Calculated properties

At the HSE06 level, an O atom (bonded to 2 Si at 1.63 to 1.64 Å with an angle of 157°; 2.2 Å from the defect's centre; 3.5 Å into the amorphous SiO2 from the interface) at an O vacancy (charge 0; 2.6 Å into the amorphous SiO2 from the interface) in a stack of SiO2 on 4H-SiC(1-100) (remark: one small model of the interface) shows a net charge on O from ground-state IAO population analysis of -0.92 e.
At the HSE06 level, an O atom (bonded to 2 Ga at 1.89 to 1.99 Å, 1 Al at 1.93 Å and 1 Zn at 2.16 Å; 3.0 Å from the defect's centre; 0.9 Å into the amorphous InGaZn4O7 from the interface) at an O vacancy with added F (charge +1; 0.3 Å into the amorphous Al2O3 from the interface) in a stack of a-Al$_2$O$_3$ on a-InGaZn$_4$O$_7$ (remark: one small model of the interface) shows a net charge on O from ground-state IAO population analysis of -0.85 e.
At the HSE06 level, an O atom (bonded to 1 Si at 1.70 Å and 2 Al at 1.85 to 1.94 Å; 4.7 Å from the defect's centre; 0.8 Å into the amorphous Al2O3 from the interface) at an O vacancy (charge +2; 2.6 Å into the amorphous Al2O3 from the interface) in a stack of a-Al$_2$O$_3$ on a-SiO$_2$ (remark: one small model of the interface) shows a net charge on O from ground-state IAO population analysis of -0.87 e.
At the HSE06 level, an O atom (bonded to 1 H at 0.97 Å and 2 Al at 1.79 to 1.85 Å; bonded to the added H; 3.8 Å into the amorphous Al2O3 from the interface) at an O vacancy with added H (charge +3; 4.7 Å into the amorphous Al2O3 from the interface) in a stack of a-Al$_2$O$_3$ on a-In$_3$GaZn$_2$O$_8$ (remark: one small model of the interface; includes a wider rearrangement of the stack; atoms move off their sites; the passivant doesn't stay bonded at the defect) shows a net charge on O from ground-state IAO population analysis of -0.77 e.
At the HSE06 level, an O atom (bonded to 1 H at 1.02 Å, 1 Si at 1.67 Å and 1 In at 2.20 Å; bonded to the added H; 1.7 Å into the amorphous SiO2 from the interface) at an O vacancy with added H (charge +1; 1.3 Å into the amorphous SiO2 from the interface) in a stack of a-SiO$_2$ on a-InGaZnO$_4$ (remark: one small model of the interface; includes a wider rearrangement of the stack; atoms move off their sites; the passivant doesn't stay bonded at the defect; a lower structure may be missing) shows a net charge on O from ground-state IAO population analysis of -0.81 e.
According to HSE06, an O atom (bonded to 2 Si at 1.63 to 1.65 Å with an angle of 135°; 3.3 Å from the defect's centre; 0.2 Å into the amorphous SiO2 from the interface) at a Si dangling bond (backed by three Si, a centre of the Pb family) (charge 0; spin moment 1 μB; 1.0 Å into the Si from the interface) in a stack of SiO$_2$ on (001) silicon (remark: one small model of the interface) has a net charge on O from ground-state IAO population analysis of -0.89 e.
At the HSE06 level, an O atom (bonded to 3 Al at 1.80 to 1.90 Å; 1.4 Å from the defect's centre; 4.7 Å into the amorphous Al2O3 from the interface) at an O vacancy (charge +2; 4.3 Å into the amorphous Al2O3 from the interface) in a stack of Al2O3 on Si(001) (remark: one small model of the interface; includes a wider rearrangement of the stack; an unsure alignment) shows a net charge on O from ground-state IAO population analysis of -0.88 e.
According to HSE06, an O atom (bonded to 3 Zr at 2.05 to 2.11 Å; 3.4 Å from the defect's centre; 4.9 Å into the amorphous ZrO2 from the interface) at interstitial H (charge +1; 4.1 Å into the amorphous ZrO2 from the interface) in a stack of amorphous ZrO2 on amorphous Al2O3 (remark: one small model of the interface) has a net charge on O from ground-state IAO population analysis of -0.77 e.